Simulation summary

Calculations on a self-standing TiO₂(111) film of 4 cationic layers derived from the bulk brookite structure (indexing cell 9.2 Å × 5.4 Å × 5.1 Å, H₂O uptake of 4 per 74 Å² per side) with r2SCAN+rVV10 (remark: not checked against measurements) yield a mean cation Bader charge in cation layer 1 (counted from the surface, mean of both faces) of 2.34 e and a mean cation Bader charge in cation layer 2 (counted from the surface, mean of both faces) of 2.35 e.